formula	system	theory	remark	result
reaction Ru(dmbd)(CO)3* → Ru(CH3C(CH2)C(CH2)CH2)(CO)3* + H* on Ru(10-15) precovered with 11.8 H per nm²	1.69 nm² cell, dmbd: 2,3-dimethylbutadiene	harmonic transition-state theory on rev-vdW-DF2	this method missed its lab check on clean surfaces' barriers; an adsorbed state may be short-lived; it may split as it lands; may be too fast, as any rise to the separated fragments isn't counted	200 °C forward rate constant, log10(k/s⁻¹) -2.7; 300 °C forward rate constant, log10(k/s⁻¹) -0.2; 400 °C forward rate constant, log10(k/s⁻¹) 1.6
the reaction CH3CH2OH* → CH3CHOH* + H* on Rh(111) precovered with 1.3 hfac per nm²	1.57 nm² cell, hfac: hexafluoroacetylacetonate	harmonic transition-state theory on optB88-vdW//rev-vdW-DF2	the same calculation in rev-vdW-DF2 missed its lab check on clean surfaces' barriers	200 °C forward rate constant, log10(k/s⁻¹) 4.4; 300 °C forward rate constant, log10(k/s⁻¹) 5.9; 400 °C forward rate constant, log10(k/s⁻¹) 6.9; log10 of the backward rate constant in site⁻¹ s⁻¹ at 300 °C and unit coverages 6.1
reaction Al(iPr-amd)(CH3)2* → Al(CH3)2* + iPr-amd* on Al/Cu-terminated θ-CuAl2(101)	iPr-amd: N,N'-diisopropylacetamidinate	harmonic transition-state theory on RPBE//rev-vdW-DF2	the reactant is unbound in this method, so this means little	200 °C forward rate constant, log10(k/s⁻¹) 10.9; 300 °C forward rate constant, log10(k/s⁻¹) 11.2; 400 °C forward rate constant, log10(k/s⁻¹) 11.5
the reaction (MeCp)* → cyclo[C(CH2)CHCHCHCH]* + H* on Ir(100)	-	harmonic transition-state theory on optB88-vdW//rev-vdW-DF2	the same calculation in rev-vdW-DF2 missed its lab check on barriers	200 °C forward rate constant, log10(k/s⁻¹) 6.8; 300 °C forward rate constant, log10(k/s⁻¹) 7.8; 400 °C forward rate constant, log10(k/s⁻¹) 8.5; log10 of the backward rate constant in site⁻¹ s⁻¹ at 300 °C and unit coverages 4.0